When Sc4Te3SeCl4 (Fmm2) is calculated with HSE06+D3, the alloy formation enthalpy from the Pmmn parent compounds ScSeCl and ScTeCl is 10.44 meV atom⁻¹.